DFT results

Formula  System  Method  Remark  Result
bare non-crystalline InGaZnO4  surface Zn atom (bonded to 4 O; 1.4 Å below the adsorbate-free surface's top heavy atom) beside reacted SiH2I2 (split into H2ISi (on O) and I (on Zn)), coverage = 0.86/nm2  r2SCAN ΔSCF on r2SCAN+rVV10 geometries  its lab check passed, but had no case like this; one small patch, and a learned potential made the glass; other products may be lower  Zn 2p3/2 relative binding energy (substrate line set to zero) 0.18 eV; Zn 2p3/2 initial-state shift vs. the substrate line 0.06 eV; Zn 2p3/2 final-state shift vs. the substrate line 0.12 eV
hydroxylated wurtzite ZnO(0001) surface with 5.6 OH per nm² in bridge sites  surface Zn atom (bonded to 5 O; 1.0 Å below the adsorbate-free surface's top heavy atom; one of 2 alike) beside the adsorbed product of the step OH* + aniline → NHPh* + H2O, coverage = 0.92/nm2  PBEsol ΔSCF on r2SCAN+rVV10 geometries  the slab has an unscreened polarization field; the slab's own field lowers the top's lines by roughly 0.2 eV against the substrate's; the product may have lower forms  Zn 2p3/2 relative binding energy (substrate line set to zero) 0.00 eV